DFT results

Sb_Mg in lithium magnesium chloride (Li2MgCl4) (space group Cmmm, #65) (1 out of 4) was studied in r²SCAN, where its lattice constant a equals 7.323 Å, its lattice constant b equals 10.33 Å, its lattice constant c equals 3.780 Å, its mean distance from the doped site to its 6 nearest neighbours equals 2.830 Å and its change in volume per atom equals 5.992 %.
Within PBEsol, BaSrSe2O8 (space group R-3) is found to have a formation energy of -1.73 eV/atom.
Within PBEsol, the (0001) surface of Bi2S3 (space group R-3c) (12.4 Å film) is found to have a calculated band gap of 1.20 eV. Experimentally, bulk Bi2S3 (Pnma) has a band gap of 1.3 eV (298 K).
HfSrP2O8 (space group C2/m, #12) was studied in DD-RSH-CAM+SOC, where its calculated widest gap near the Fermi level equals 9.203 eV and its calculated gap between filled and empty levels equals 9.203 eV.
Within r2SCAN+SOC, intermetallic SrMg6Zn4 (space group P-6m2, #187) (remark: doubtful) is found to have a density of states within about 0.4 eV of the Fermi level of 0.340 states/eV per atom.
Li_Ga (site 1 of 2) in intermetallic MgGa3 (space group I4/mmm, #139) (dopant: Li, 16.7%) was studied in r2SCAN+D4, where its density of states within about 0.4 eV of the Fermi level equals 0.326 states/eV per atom.
Se_O in tetragonal rutile vanadium dioxide (1 out of 16) was studied in r²SCAN, where its density of states within about 0.4 eV of the Fermi level equals 0.199 states/eV per atom, its net spin moment of the cell equals 8 μB and its largest spin moment on one atom equals 1.138 μB.
A (11-20) film of Y4PdCu2Zn (about 7 Å thick ({110} on the underlying cubic axes), with Au for the outermost Cu) was studied in HSE06, where its calculated band gap equals 0.00 eV.